the third transition state in the aqueous cleavage of the Si-Sb bond of SiH2(OH)-SbH2 (a cluster model of antimony-doped silicon) by acid hydrolysis with H3O⁺ (3 further explicit waters, etchant at 1 mol/L, associative path; at this point: Si-Sb breaks and H transfer) was studied in ωB97M-V/SMD//B3LYP-D4, where its Si-Sb Wiberg bond order (bond to the leaving group) equals 0.52, its IAO charge on the central Si atom equals 1.17 e and its charge of the departing Sb atom in the intrinsic atomic orbital basis equals 0.56 e.